PbSiC2 (No. 156) (ordered, space group P3m1, 25% unlike pairs) was studied in DFT-PBE, where its energy relative to the P63mc ordering equals 32.13 meV/atom.

Within TPSS, TaSiC2 (P3m1) (P3m1 order with 25% unlike pairs) (remark: doubtful: it includes the strain energy of another functional's geometry) is found to have an energy relative to the P63mc ordering of -84.46 meV/atom.

HgMgSe2 (No. 156) (ordered, space group P3m1, 12% unlike pairs) was studied in SevenNet-l3i5 (machine-learned potential), where its energy relative to the P63mc ordering equals -18.57 meV/atom.

TiSiC2 (P3m1) (P3m1 order with 38% unlike pairs) was studied in DFT (r2SCAN) (remark: doubtful: it includes the strain energy of another functional's geometry), where its energy relative to the P63mc ordering equals -35.44 meV/atom.

Within SevenNet-0+D3(BJ) (machine-learned potential), MgZn2O3 (P3m1) (P3m1 order with 17% unlike pairs) is found to have an energy relative to the P63mc ordering of 2.216 meV/atom.

WAsBr (P-3m1) was studied in MS2 (remark: doubtful: it includes the strain energy of another functional's geometry), where its energy relative to the P63mc ordering equals 23.13 meV/atom.